First-principles data

polar orthorhombic HfO2 in Pca21, complex formed by Mg replacing Hf and Ta replacing Hf (Mg_Hf–Ta_Hf) by DFT (r2SCAN) (remark: the host may rearrange around Mg_Hf–Ta_Hf(+1)) -> metastable donor level (+1/0) above Ev 0.43 eV